Computed values

r2SCAN run on niobium monophosphide (NbP) (I4_1md), (110)-oriented surface, d_slab = 3.5 Å finished: mean nearest-neighbor separation = 2.457 Å, slab thickness d between the centres of the outermost atoms = 2.779 Å, shortest interatomic distance = 2.437 Å
PBEsol run on (100) Co1 Pd1 surface (Pmmn), d_slab = 9.2 Å finished: mean nearest-neighbor separation = 2.433 Å, slab thickness d between the centres of the outermost atoms = 7.956 Å, shortest interatomic distance = 2.351 Å
PBE run on (100) C1 Ge2 Si2 Sn1 surface (Imm2), d_slab = 3.8 Å finished: mean nearest-neighbor separation = 2.057 Å, slab thickness d between the centres of the outermost atoms = 3.030 Å, shortest interatomic distance = 1.814 Å
PBE run on (001) C3 Ta2 V1 surface (Immm), d_slab = 4.7 Å finished: mean nearest-neighbor separation = 2.137 Å, slab thickness d between the centres of the outermost atoms = 3.061 Å, shortest interatomic distance = 2.095 Å
PBEsol run on (110) zinc blende aluminum monophosphide surface (F-43m), d_slab = 7.7 Å finished: mean nearest-neighbor separation = 2.333 Å, slab thickness d between the centres of the outermost atoms = 6.199 Å, shortest interatomic distance = 2.325 Å
PBEsol run on copper (Cu), (110)-oriented slab, approximately 8 Å thick, with Pd on the outermost Cu sites finished: mean nearest-neighbor separation = 2.521 Å, out-of-plane distance between the outermost atoms = 6.441 Å, distance from a substituted site to the nearest host atom in the film = 2.568 Å
r2SCAN run on (010) As1 S1 Se2 Tl3 surface (Cm), d_slab = 14.4 Å finished: mean nearest-neighbor separation = 2.630 Å, slab thickness d between the centres of the outermost atoms = 13.61 Å, shortest interatomic distance = 2.242 Å
PBE run on Cd2Zn3S5 (R3m), (11-20) surface, 7.9 Å film finished: mean nearest-neighbor separation = 2.362 Å, slab thickness d between the centres of the outermost atoms = 6.733 Å, shortest interatomic distance = 2.268 Å
PBEsol run on silicon(IV) oxide (SiO2), (0001)-oriented slab, approximately 9 Å thick, with S on the outermost O sites finished: mean nearest-neighbor separation = 1.662 Å, out-of-plane distance between the outermost atoms = 9.656 Å, distance from a substituted site to the nearest host atom in the film = 1.937 Å
PBE run on gallium(III) antimonide (GaSb), (110)-oriented slab, approximately 9 Å thick, with As on the outermost Sb sites finished: mean nearest-neighbor separation = 2.563 Å, out-of-plane distance between the outermost atoms = 6.668 Å, distance from a substituted site to the nearest host atom in the film = 2.503 Å
PBE run on FeB-type TiSi (Pnma), (010) surface, 3.6 Å film finished: mean nearest-neighbor separation = 2.489 Å, slab thickness d between the centres of the outermost atoms = 2.116 Å, shortest interatomic distance = 2.400 Å
PBEsol run on (010) C1 N3 Zr4 surface (C2/m), d_slab = 6.5 Å finished: mean nearest-neighbor separation = 2.153 Å, slab thickness d between the centres of the outermost atoms = 4.907 Å, shortest interatomic distance = 2.103 Å
PBE run on β-Sn (I41/amd), (110) surface, 10.5 Å film finished: mean nearest-neighbor separation = 3.001 Å, slab thickness d between the centres of the outermost atoms = 8.175 Å, shortest interatomic distance = 2.979 Å
PBEsol run on (010) In5 Sn1 surface (C2/m), d_slab = 3.4 Å finished: mean nearest-neighbor separation = 3.005 Å, shortest interatomic distance = 3.000 Å
PBEsol run on (010) orthorhombic zinc silicon nitride surface (Pna2_1), d_slab = 12.5 Å finished: mean nearest-neighbor separation = 1.786 Å, slab thickness d between the centres of the outermost atoms = 11.37 Å, shortest interatomic distance = 1.652 Å
PBEsol run on (11-20) B1 In1 P2 surface (R3m), d_slab = 7.3 Å finished: mean nearest-neighbor separation = 2.082 Å, slab thickness d between the centres of the outermost atoms = 6.537 Å, shortest interatomic distance = 1.916 Å
PBE run on TiIrO4 (I-4m2), (100) surface, 5.8 Å film finished: mean nearest-neighbor separation = 1.913 Å, slab thickness d between the centres of the outermost atoms = 4.524 Å, shortest interatomic distance = 1.775 Å
r2SCAN run on RhPb2 (I4/mcm), (101) surface, 11.0 Å film finished: mean nearest-neighbor separation = 2.793 Å, slab thickness d between the centres of the outermost atoms = 9.489 Å, shortest interatomic distance = 2.677 Å
PBE run on (11-20) Pb1 Si2 surface (P3m1), d_slab = 6.3 Å finished: mean nearest-neighbor separation = 2.528 Å, slab thickness d between the centres of the outermost atoms = 5.288 Å, shortest interatomic distance = 2.332 Å
PBE run on lanthanum lutetium oxide (LaLuO3), (11-20)-oriented slab, ≈8-Å-thick layer with the outermost La substituted by Sc, indices in the ordered crystal's lattice basis finished: mean nearest-neighbor separation = 2.094 Å, out-of-plane distance between the outermost atoms = 5.817 Å, distance from a substituted site to the nearest host atom in the film = 1.984 Å
PBEsol run on (010) Cd2 Hg1 Mg1 Se4 surface (Cm), d_slab = 8.6 Å finished: mean nearest-neighbor separation = 2.569 Å, slab thickness d between the centres of the outermost atoms = 6.966 Å, shortest interatomic distance = 2.522 Å
PBEsol run on (100) ordered CrAs0.5Sb0.5 surface (Pmn2_1), d_slab = 7.3 Å finished: mean nearest-neighbor separation = 2.494 Å, slab thickness d between the centres of the outermost atoms = 6.301 Å, shortest interatomic distance = 2.448 Å
PBEsol run on (101) Ni2 Se2 Tl1 surface (I4/mmm), d_slab = 3.7 Å finished: mean nearest-neighbor separation = 2.433 Å, slab thickness d between the centres of the outermost atoms = 2.642 Å, shortest interatomic distance = 2.208 Å
PBEsol run on MnP-type PtGe (Pnma), (010) surface, 3.7 Å film finished: mean nearest-neighbor separation = 2.534 Å, slab thickness d between the centres of the outermost atoms = 2.853 Å, shortest interatomic distance = 2.534 Å
PBE run on (001) Ni1 Pd1 Si2 surface (P2_1/m), d_slab = 5.9 Å finished: mean nearest-neighbor separation = 2.324 Å, slab thickness d between the centres of the outermost atoms = 4.744 Å, shortest interatomic distance = 2.283 Å
PBE run on (11-20) Li1 S2 Sc1 surface (R-3m), d_slab = 3.7 Å finished: mean nearest-neighbor separation = 2.398 Å, slab thickness d between the centres of the outermost atoms = 2.145 Å, shortest interatomic distance = 2.394 Å
PBEsol run on (100) Cr1 Fe4 surface (C2/m), d_slab = 5.7 Å finished: mean nearest-neighbor separation = 2.343 Å, slab thickness d between the centres of the outermost atoms = 4.412 Å, shortest interatomic distance = 2.297 Å
PBE run on (010) Li1 Sb1 Se2 surface (P2_1/m), d_slab = 14.4 Å finished: mean nearest-neighbor separation = 2.630 Å, slab thickness d between the centres of the outermost atoms = 11.45 Å, shortest interatomic distance = 2.529 Å
LDA run on (11-20) C3 Ge1 Si3 Sn1 surface (P3m1), d_slab = 6.7 Å finished: mean nearest-neighbor separation = 1.918 Å, slab thickness d between the centres of the outermost atoms = 6.896 Å, shortest interatomic distance = 1.753 Å
PBE run on (100) Ni1 Ru2 Si6 surface (Immm), d_slab = 7.7 Å finished: mean nearest-neighbor separation = 2.342 Å, slab thickness d between the centres of the outermost atoms = 5.887 Å, shortest interatomic distance = 2.258 Å
PBEsol run on (0001) alpha-elemental magnesium surface, d_slab = 12.8 Å finished: mean nearest-neighbor separation = 3.179 Å, slab thickness d between the centres of the outermost atoms = 10.44 Å, shortest interatomic distance = 3.179 Å
PBE run on (100) B2 Nb1 Sc1 surface (Pmn2_1), d_slab = 6.3 Å finished: mean nearest-neighbor separation = 2.048 Å, slab thickness d between the centres of the outermost atoms = 5.073 Å, shortest interatomic distance = 1.723 Å